{"formula": "Ca3Ni4Sn4", "sg": "I-43m", "case": "neutral V_Ni defect, 33-atom cell, from the pure elements", "xc": "r2SCAN+rVV10", "formation energy [eV]": 0.87}
{"formula": "La2Rh3Au", "sg": "R-3m", "case": "neutral Rh_La defect, 24-atom cell, from the pure elements", "xc": "OFR2", "remark": "doubtful: it includes the strain energy of another functional's geometry", "formation energy [eV]": 2.27}
{"formula": "C3N", "sg": "Cmmm", "case": "neutral V_N defect, 32-atom cell, C-rich", "xc": "r2SCAN+D3(BJ)", "formation energy [eV]": 4.58}
{"formula": "ScCu2Al3", "sg": "P6/mmm", "case": "neutral V_Cu defect, 36-atom cell, from the pure elements", "xc": "OFR2", "remark": "doubtful: it includes the strain energy of another functional's geometry", "formation energy [eV]": 0.74}